DFT results

CaAl₂Se₄ in No. 121; HSE06 (remark: doubtful: it includes the strain energy of another functional's geometry); formation enthalpy -1.27 eV atom⁻¹